DFT results

[r2SCAN+rVV10] cubic Co2MnSn intermetallic (Fm-3m), (210) surface plane: E_vac − E_F = 4.31 eV
[r2SCAN+rVV10] triclinic CuS2Br6 (P-1), (1-20) surface plane: E_vac − E_F = 5.49 eV
[r2SCAN] anilite Cu7S4, (011) surface plane: E_vac − E_F = 5.11 eV
[r2SCAN] ZrIn (P4/mmm), (100) surface: E_vac − E_F = 4.20 eV
[r2SCAN] Ca4Cd3Pb (I4/mmm), (103) surface: E_vac − E_F = 2.96 eV
[r2SCAN] orthorhombic Nb5Ir intermetallic (Cmmm), (100) surface plane: E_vac − E_F = 4.42 eV
[r2SCAN] monoclinic scandium titanium nitride (ScTi5N6) (C2/m), (131) surface plane: E_vac − E_F = 2.55 eV
[r2SCAN] ScTaN2 (P63/mmc), (10-10) surface: E_vac − E_F = 3.36 eV
[r2SCAN] Sc3Ge7 (Cmmm), (130) surface: E_vac − E_F = 4.44 eV
[r2SCAN] orthorhombic iron cobalt boride (FeCoB3) (Cmcm), (150) surface plane: E_vac − E_F = 4.83 eV
[r2SCAN+rVV10] rhombohedral Ta8Ir intermetallic (R-3), (01-12) surface plane: E_vac − E_F = 4.13 eV
[r2SCAN] ThCr2Si2-type LaCo2P2 (I4/mmm), (103) surface: E_vac − E_F = 3.68 eV
[r2SCAN] orthorhombic IrGeAs (Pmn21), (110) surface plane: E_vac − E_F = 4.87 eV
[r2SCAN] tetragonal terbium manganese silicide (TbMnSi) (P4/nmm), (103) surface plane: E_vac − E_F = 3.49 eV
[r2SCAN] cubic calcium gold silicide (Ca2Au6Si) (Fm-3m), (111) surface plane: E_vac − E_F = 3.77 eV
[LDA] orthorhombic MoCr3 intermetallic (Cmcm), (111) surface plane, NM calculation: E_vac − E_F = 4.65 eV
[r2SCAN] hexagonal ThMn6Ga2Sn4 intermetallic (P6/mmm), (0001) surface plane: E_vac − E_F = 4.74 eV
[r2SCAN+rVV10] orthorhombic CaRhBi intermetallic (Pnma), (210) surface plane: E_vac − E_F = 3.67 eV
[r2SCAN] tetragonal hafnium zirconium antimonide (HfZrSb) (P4/nmm), (111) surface plane: E_vac − E_F = 3.79 eV
[r2SCAN] trigonal Fe2Ga3 intermetallic (P-3m1), (11-20) surface plane: E_vac − E_F = 4.62 eV
[r2SCAN] rhombohedral Sc2Ni3Be intermetallic (R-3m), (20-25) surface plane, NM calculation: E_vac − E_F = 3.61 eV
[r2SCAN] orthorhombic LaAg4Ga2 intermetallic (Cmmm), (041) surface plane: E_vac − E_F = 3.88 eV
[r2SCAN] monoclinic La3Cu2In3 intermetallic (C2/m), (311) surface plane: E_vac − E_F = 3.42 eV
[r2SCAN+rVV10] rhombohedral mercury tin arsenide (HgSn2As2) (R-3m), (0001) surface plane: E_vac − E_F = 5.14 eV
[r2SCAN] orthorhombic lanthanum nickel germanide (LaNi5Ge2) (Immm), (101) surface plane, NM calculation: E_vac − E_F = 4.19 eV
[r2SCAN] hexagonal ZrNiIr intermetallic (P63/mmc), (11-20) surface plane, NM calculation: E_vac − E_F = 4.26 eV
[r2SCAN] trigonal Fe2Co3Al intermetallic (P-3m1), (01-11) surface plane: E_vac − E_F = 4.13 eV
[r2SCAN] CsCl-type YAl, (110) surface plane: E_vac − E_F = 3.38 eV
[r2SCAN] La3As2Te (C2/m), (10-1) surface: E_vac − E_F = 2.93 eV
[r2SCAN] HfIrZn (Pnma), (101) surface: E_vac − E_F = 4.02 eV
[r2SCAN] PrThCo4 (Pmmm), (111) surface: E_vac − E_F = 3.50 eV
[r2SCAN] orthorhombic iron cobalt phosphide (FeCoP) (Pnma), (210) surface plane: E_vac − E_F = 4.75 eV